r²SCAN with semicore states predicts that an O atom (bonded to 1 Ga and 3 Zn at 1.85 to 2.16 Å) in amorphous phase of In-Ga-Zn-O with 1:3:6 cation stoichiometry (quenched, defect-free, sample ID 5) (remark: such values missed their lab check; a learned potential made the glass) has a quadrupole coupling C_Q of ¹⁷O of 3.10 MHz.
HSE06 ΔSCF predicts that a Si atom (bonded to 2 N at 1.73 to 1.75 Å and 2 Si at 2.34 to 2.36 Å; bonded to the added N; 1.2 Å into the Si from the interface) at a regular Si-Si bond with added NH (charge 0; 0.8 Å into the Si from the interface) in a stack of nitrided SiO₂ on (001) silicon (remark: atoms' shifts narrowly missed their lab check; one small model of the interface; the frozen core made Si's shifts 12% too large in test molecules) has a core-level Si 2p binding-energy shift (relative to the mean line inside the Si without the defect) of 1.09 eV.
r2SCAN meta-GGA gives an In atom (bonded to 4 O; 3.73 Å from the defect) at interstitial H (charge -1; as H on metal; nearest metals In at 1.8 Å, In at 2.7 Å, Zn at 2.9 Å, In at 2.9 Å and Zn at 3.5 Å) in amorphous In-Zn-O with In:Zn = 1:1 (remark: such values missed their lab check, which had only other elements; a learned potential made the glass; the structure isn't a minimum in HSE06; usually not the lowest form at this charge) a quadrupole coupling C_Q of ¹¹⁵In of 310 MHz and a field-gradient asymmetry η of 0.38.
rev-vdW-DF2 gives CH₃ adsorbed on Ir(111) precovered with hexafluoroacetylacetonate at 1.9 per nm² (1.61 nm² cell, hfac: hexafluoroacetylacetonate) a shortest bond from adsorbate C to surface Ir of 2.12 Å and a C-H bond length within the adsorbate of 1.10 Å.
HSE06 hybrid DFT predicts that the Ta_Al defect in corundum (alumina) (charge 0, spin 1, about C3 symmetry, nucleus: O with 4 Al at 1.86 to 2.00 Å, 3.22 Å from the atom with the most spin, mean of 3 alike) has an isotropic ¹⁷O hyperfine coupling a of -1.24 MHz, an axial ¹⁷O hyperfine coupling b (A∥ = a + 2b) of -0.54 MHz, a quadrupole coupling eQVzz/h of ¹⁷O of 2.32 MHz, a field-gradient asymmetry η of 0.46, a net spin on the atom (in its Voronoi cell) of 0.011 electrons and a net p spin on the atom (in its PAW sphere) of 0.003 electrons.
DD-r²SCAN gives the Cl_C-N_C complex in 4H-silicon carbide (lowest-energy configuration for each charge state) (remark: not checked against measurements) a lowest principal value of the elastic dipole (positive if it expands the crystal) (charge +2, Fermi level at the valence band top) of 3.7 eV, a middle principal value of the elastic dipole (positive if it expands the crystal) (charge +2, Fermi level at the valence band top) of 13.0 eV and a highest principal value of the elastic dipole (positive if it expands the crystal) (charge +2, Fermi level at the valence band top) of 34.3 eV.
r²SCAN+rVV10 gives the etch step (*Si)(*SiH)2Si(OH) + H2O(g) + NH3(g) → (*SiH)2Si(OH)2 + *SiH + NH3(g) (H2O breaking the Si-Si back bond, with NH3 as the proton's relay) on H-terminated Si(110) (one H per surface Si atom) (in-plane cell area of 1.25 nm²) a zero-point correction to the co-adsorption energy of both molecules before reaction of 0.17 eV and a zero-point correction to the reaction energy (from the separated reactants to the separated products) of -0.01 eV.
PBEsol with a finer k-mesh on r²SCAN+rVV10 geometries predicts that a shorted capacitor of polar (Pca21) Hf0.5Zr0.5O2 (001) between RuAl(110) electrodes (8 cation planes thick, ordered alloy, CsCl-type RuAl strained to fit the film, abrupt single-domain model, polarization counted from cubic fluorite, with 1/2 N added for each outermost cation at its top interface, polarized away from the top interface) (remark: not checked against measurements; includes any change in the interface's reconstruction) has an energy change from the stoichiometric interface (relative to N2 at 0 K, uncorrected) of -0.85 eV per N added.
GGA-PBEsol gives the band of the twist of CH2 bonded to two C (mixed with the rock of CH3 bonded to C; one mode per cell) at the reacting site after the step O-H* + Ru(EtCp)(dmpd) → O-Ru(EtCp)* + Hdmpd (dmpd = 2,4-dimethylpentadienyl) on OH-covered monoclinic HfO₂(-111) (2.3 terminal OH nm⁻², 2.3 bridging OH nm⁻²) (simulation cell of 1.3 nm²) (remark: not checked against measurements; the product may have lower forms) an infrared intensity (per cell, field normal to the surface) of 1.2 km/mol.
r²SCAN+rVV10 predicts that a surface O atom (bonded to 3 Zr, and to Si of the adsorbate; 0.8 Å below the adsorbate-free surface's top heavy atom) beside intact adsorbed Si(OEt)4 on hydroxylated monoclinic ZrO2(-111), with 4.5 bridging OH per nm² (coverage 0.75 per nm²) (remark: a bond of the surface opens) has a shortest bond length O-Zr of 2.28 Å, a longest bond length O-Zr of 2.38 Å and a bond length O-Si (to the adsorbate) of 1.74 Å.
rev-vdW-DF2 on r²SCAN+rVV10 geometries gives the reaction S-S + NH3 → S-NH2 + H-S of one molecule with one S-S bond in amorphous GeS2 (at one 2.06 Å bond picked as typical, with the attacked S bonded to 2 S, and the leaving S to 1 S and 1 Ge at an angle of 96° to the bond) (remark: not checked against measurements; a learned potential made the glass) an energy of the molecule beside the bond before it reacts (relative to the free gas and the empty glass) of -0.46 eV.
r²SCAN+rVV10 gives ZB ZnS containing 4.17% calcium (cation basis) (zero stress, one Zn₄₆Ca₂S₄₈ special quasirandom structure (SQS)) a volume per cation site of 39.46 Å³.
PBEsol + Kubo-Greenwood gives randomly placed W atoms on Ru sites in Ru (P63/mmc) (12.0 per 100 lattice sites, atoms at rest, averaged over directions) a residual resistivity of 18.5 μΩ cm and a residual resistivity per defect concentration of 1.5 μΩ cm per % of sites.
rev-vdW-DF2 predicts that the reaction Ti(N(CH3)2)3(Cp)* → Ti(N(CH3)2)2(Cp)* + N(CH3)2* on Si-terminated C54-TiSi2(111) precovered with 2.8 (Cp) per nm² (A = 1.82 nm²) has a Ti-N distance in the transition state (breaking bond) of 3.73 Å, a magnitude of the transition state's imaginary frequency (rigid slab) of 101 cm-1, a net Bader charge on the adsorbate in the transition state of -0.39 e and a zero-point correction to the forward barrier of 0.01 eV.
RPBE at r²SCAN's lattice gives the C_B-C_B complex in cubic boron nitride (0 charge state, C_2v configuration) a mean distance from C to 3 N neighbours (for the other of the defect's two C) of 1.475 Å and a mean distance from C to 3 N neighbours (for one of the defect's two C) of 1.475 Å.
PW6B95-D3(BJ)//ωB97X-D3(BJ) gives the gas-phase protolysis AlH(CH3CH(CH3)O)(CH3) + H2 → AlH2(CH3CH(CH3)O) + CH4 a reaction enthalpy at 298 K of -11.7 kJ/mol.
r2SCAN meta-GGA predicts that interstitial Cl near the Si(001)/Si₄O₅N₂ interface (0.1 Å from interface 2 into the Si, 1×Si bonds at Q = +1, 1×Si bonds at Q = -1, E_F at Si valence-band top, chemical potential from the isolated Cl₂ molecule) (remark: one site in one model; includes a wider rearrangement of the stack; not checked against measurements) has a formation energy (charge +1) of -0.35 eV.
HSE06-D3(BJ)//r²SCAN+rVV10 predicts that the reaction (O)2ZrCl2* + H2O → (O)2ZrCl(OH)* + HCl (co-reactant's ligand exchange; following O-H* + ZrCl4 → O-ZrCl3* + HCl and then O-H* + O-ZrCl3* → (O)2ZrCl2* + HCl; the grafted Zr is bonded to two O and one OH of the surface) on a-SiO₂ at a surface coverage of 4.1 OH/nm² (simulation cell of area 1.45 nm²) (remark: not checked against measurements; one patch of a glass that a learned potential made) has a reaction energy (from the separated reactants to the separated products) of 0.41 eV, a reaction energy (from the separated reactants to the separated products, at the best site found) of 0.31 eV, a reaction energy (from the separated reactants to the adsorbed products, before desorption) of -0.09 eV and a desorption energy of the gaseous product of 0.50 eV.
r²SCAN on HSE06 geometries predicts that the Be_Al-Zn_Al complex in aluminum nitride (AlN) (charge +1, spin 3/2, about Cs symmetry, nucleus: N with 3 Al at 1.90 to 1.93 Å and 1 Zn at 2.11 Å, 5.29 Å from the atom with the most spin) (remark: a lower, rearranged state exists; a state with opposed spins is lower; the ground state is unsure) has a quadrupole coupling eQVzz/h of ¹⁴N of 4.45 MHz and a net spin on the atom (in its Voronoi cell) of 0.476 electrons.
HSE06 hybrid DFT gives F on O's site next to La on Hf's site in HfSiO4 (I41/amd) (charge -1, spin 1/2, about Cs symmetry) (remark: this charge is never the stable one) a net spin on all the F atoms of 0.00 electrons, a net spin on all the Hf atoms of 0.06 electrons, a net spin on all the La atoms of 0.00 electrons, a net spin on all the O atoms of 0.41 electrons and a net spin on all the Si atoms of 0.54 electrons.
HSE06-D3(BJ)//r²SCAN+rVV10 gives the reaction SiHCl2* → SiCl2* + H* (decomposition of an adsorbed fragment; the group's H moves to a surface Ge atom that is two bonds from its site) at the two atoms of one dimer (Ge-SiHCl2 and Ge-H) on otherwise clean Si(001)-2×1, with its top layer of Ge (2.36 nm² cell) (remark: not checked against measurements; a bare dimer is flat rather than buckled in some state; the reference surface relaxed to a lower form) a reaction energy of 0.84 eV and a reaction energy (to the product, at the best site found) of -0.24 eV.
optB88-vdW//rev-vdW-DF2 predicts that the reaction PtCl2(CO)2* → PtCl(CO)2* + Cl* on Si-terminated PtSi(011) (axes b < a < c) precovered with 5.7 Cl per nm² (A = 1.58 nm²) (remark: the same calculation in rev-vdW-DF2 missed its lab check on clean surfaces' barriers; the saddle has no imaginary mode on a rigid slab; the surface itself rearranges; the saddle is mainly another motion than the bond's breaking) has an activation barrier from the adsorbed reactant of 1.45 eV and an energy of the transition state relative to the gas-phase reactant of 0.87 eV.
r2SCAN meta-GGA predicts that the S_O defect in ordered Hf₀.₅Zr₀.₅O₂ (Pc, no. 7) (on the O sublattice with 2 Hf and 1 Zr neighbours, average bond length 2.11 Å, total magnetization 1 μB for q = +3 and 0 μB for q = +2, in a metastable structure at q = +3) (remark: one charge is never the lowest (negative U); one charge would lose its carrier to a band; from an extrapolated curve; such values missed their lab check) has a relaxation energy (charge +3, from the geometry of charge +2) of 0.71 eV and a Huang Rhys factor (charge +3, from the geometry of charge +2) of 22.
RPBE//rev-vdW-DF2 gives SiF₃CH₃* dissociation to SiF₂CH₃* + F* at the (111) surface of platinum (remark: the reactant is unbound in this method, so this means little) an activation barrier from the adsorbed reactant of 1.65 eV.